First-principles data

Crystal & Symmetry & System & Functional & Remark & Result & observed \\
\hline
hexagonal BaFe$_2$H$_6$ & P6/mmm & - & HSE06 hybrid DFT & - & average DOS within approximately ±0.2 eV of the Fermi level 0.113 states/eV per atom; spin polarization near the Fermi level -58.68 %; largest on-site spin moment 2.604 Bohr magnetons & - \\
tetragonal WRh(1 1 0) slab & P4/mmm & d$_{slab}$ = 11.6 Å & r2SCAN meta-GGA & - & average DOS within approximately ±0.2 eV of the Fermi level 0.730 states/eV per atom & - \\
TiVMoCo & F-43m & (110) surface, 4.2 Å film & r2SCAN meta-GGA & - & average DOS within approximately ±0.2 eV of the Fermi level 0.937 states/eV per atom & - \\
MgCu3Zn2 & - & (10-10) film, about 11 Å thick, with Ni for the outermost Cu & vdW-DF2 & - & average DOS within approximately ±0.2 eV of the Fermi level 0.389 states/eV per atom & - \\
monoclinic Zr$_2$Ti$_3$Ni$_2$(0 1 0) slab & C2/m & d$_{slab}$ = 9.7 Å & DFT (PBEsol) & - & average DOS within approximately ±0.2 eV of the Fermi level 1.430 states/eV per atom & - \\
tetragonal SrPdAgSi$_2$ & I$\bar{4}$m2 & - & DFT (PBEsol) & - & average DOS within approximately ±0.2 eV of the Fermi level 0.434 states/eV per atom; polycrystalline shear modulus in the Voigt-Reuss-Hill approximation 47.24 GPa; isotropic Young's modulus in the Voigt–Reuss–Hill (VRH) scheme 122.1 GPa; C11 159.6 GPa; C12 47.62 GPa; C13 77.78 GPa & - \\
tetragonal NbSn$_2$ & I4/mcm & - & DFT-LDA & - & average DOS within approximately ±0.2 eV of the Fermi level 0.650 states/eV per atom & - \\
Sc$_2$InS & - & (11$\bar{2}$0)-oriented film, roughly 9 angstroms thick, using the ordered phase's crystallographic axes, outermost sulfur atoms replaced by selenium & HSEsol & - & average DOS within approximately ±0.2 eV of the Fermi level 0.497 states/eV per atom & - \\
tetragonal ThPt$_2$(1 0 0) slab & I4/mmm & d$_{slab}$ = 8.3 Å & DFT (PBEsol) & - & average DOS within approximately ±0.2 eV of the Fermi level 0.576 states/eV per atom & - \\
hexagonal MgRuAs & P$\bar{6}$2m & - & r2SCAN meta-GGA & - & average DOS within approximately ±0.2 eV of the Fermi level 0.380 states/eV per atom & - \\
monoclinic Ir$_2$Co$_5$(0 0 1) slab & C2/m & d$_{slab}$ = 11.2 Å & r2SCAN meta-GGA & doubtful: two programs disagree under PBEsol & average DOS within approximately ±0.2 eV of the Fermi level 0.777 states/eV per atom & - \\
hexagonal ScAu$_5$ & P$\bar{6}$2m & - & HSE06 hybrid DFT & - & average DOS within approximately ±0.2 eV of the Fermi level 0.414 states/eV per atom & - \\
TiCr3Te8 & R-3m & sheet, 2 layers & rev-vdW-DF2 & - & average DOS within approximately ±0.2 eV of the Fermi level 0.470 states/eV per atom; spin polarization near the Fermi level 44.60 %; largest on-site spin moment 2.634 Bohr magnetons & - \\
rhombohedral Ti$_2$Nb$_2$C$_3$N & R$\bar{3}$m & - & r2SCAN meta-GGA & - & average DOS within approximately ±0.2 eV of the Fermi level 0.327 states/eV per atom & - \\
cubic Y$_2$ZnIn(1 1 0) slab & Fm$\bar{3}$m & d$_{slab}$ = 5.1 Å & DFT (PBEsol) & - & average DOS within approximately ±0.2 eV of the Fermi level 1.070 states/eV per atom & - \\
Sr$_2$Ag$_6$Sn & - & (10$\bar{1}$0)-oriented film, around 10 Å in thickness, indices relative to the ordered structure's axes & vdW-DF-cx & - & average DOS within approximately ±0.2 eV of the Fermi level 0.412 states/eV per atom & - \\
tetragonal HfPdNi(1 1 0) slab & I4mm & d$_{slab}$ = 6.9 Å & DFT (PBEsol) & - & average DOS within approximately ±0.2 eV of the Fermi level 0.672 states/eV per atom & - \\
orthorhombic ScNiGa$_2$ & Cmcm & - & r2SCAN meta-GGA & - & average DOS within approximately ±0.2 eV of the Fermi level 0.362 states/eV per atom & - \\
Ca2YZn3 & P4/mmm & (110) surface, 5.0 Å film & r2SCAN meta-GGA & - & average DOS within approximately ±0.2 eV of the Fermi level 0.697 states/eV per atom & - \\
orthorhombic SrAg$_2$InGa(0 1 0) slab & Imm2 & d$_{slab}$ = 6.7 Å & r2SCAN+SOC & - & average DOS within approximately ±0.2 eV of the Fermi level 0.429 states/eV per atom & - \\
monoclinic CuSnBiTe$_3$(1 0 0) slab & P2$_1$/m & d$_{slab}$ = 9.0 Å & vdW-DF2 & - & average DOS within approximately ±0.2 eV of the Fermi level 0.243 states/eV per atom & - \\
Y3Pt2AuZn3 & P-62m & (10-10) surface, 12.6 Å film & HSE06 hybrid DFT & - & average DOS within approximately ±0.2 eV of the Fermi level 0.562 states/eV per atom & - \\
orthorhombic NbRhAs$_2$(1 0 0) slab & Pnma & d$_{slab}$ = 8.5 Å & mBEEF & - & average DOS within approximately ±0.2 eV of the Fermi level 0.605 states/eV per atom & - \\
Au2ZnAl2 & Pmmn & (010) surface, 10.8 Å film & SOGGA & doubtful & average DOS within approximately ±0.2 eV of the Fermi level 0.274 states/eV per atom & - \\
tetragonal V$_5$MoMn$_4$(1 1 0) slab & P4/mmm & d$_{slab}$ = 8.1 Å & AM05 & - & average DOS within approximately ±0.2 eV of the Fermi level 0.970 states/eV per atom & - \\
tetragonal NiFe & I4$_1$/amd & - & BEEF-vdW & - & average DOS within approximately ±0.2 eV of the Fermi level 1.049 states/eV per atom; average Fermi velocity 2.561 10⁵ m/s; spin polarization near the Fermi level -71.82 %; largest on-site spin moment 2.675 Bohr magnetons & Fe0.5Ni0.5 (alloy, Fm-3m): ordered moment 2.6 μB (for Fe, neutron diffraction and magnetometry) \\
rhombohedral HgSnBi$_2$(11$\bar{2}$0) slab & R$\bar{3}$m & d$_{slab}$ = 8.8 Å & r2SCAN meta-GGA & - & average DOS within approximately ±0.2 eV of the Fermi level 0.591 states/eV per atom & - \\
hexagonal TiCrAlC(11$\bar{2}$0) slab & P$\bar{6}$m2 & d$_{slab}$ = 7.3 Å & r2SCAN+rVV10 & - & average DOS within approximately ±0.2 eV of the Fermi level 0.518 states/eV per atom; spin polarization near the Fermi level 12.84 %; largest on-site spin moment 2.579 Bohr magnetons & - \\
hexagonal Au$_2$Ga$_2$Sn(0001) slab & P6$_3$/mmc & d$_{slab}$ = 6.4 Å & r2SCAN meta-GGA & doubtful & average DOS within approximately ±0.2 eV of the Fermi level 0.517 states/eV per atom & - \\
TaNbWSi6 & Fmm2 & - & DFT (PBEsol) & - & average DOS within approximately ±0.2 eV of the Fermi level 0.263 states/eV per atom; polycrystalline shear modulus in the Voigt-Reuss-Hill approximation 164.8 GPa; isotropic Young's modulus in the Voigt–Reuss–Hill (VRH) scheme 388.7 GPa; Poisson's ratio from the Hill-averaged bulk and shear moduli 0.180; polycrystalline longitudinal elastic wave velocity v$_l$ 7.164 km/s; speed of sound (shear waves, polycrystal) 4.477 km/s & - \\
Co4Ga3Al & P4/mmm & (110) surface, 4.0 Å film & DFT-LDA & - & average DOS within approximately ±0.2 eV of the Fermi level 1.535 states/eV per atom; spin polarization near the Fermi level -57.43 %; largest on-site spin moment 0.656 Bohr magnetons & - \\
monoclinic MgPd$_7$Sb$_2$As$_2$(0 0 1) slab & C2/m & d$_{slab}$ = 15.0 Å & DFT (PBEsol) & - & average DOS within approximately ±0.2 eV of the Fermi level 0.480 states/eV per atom & - \\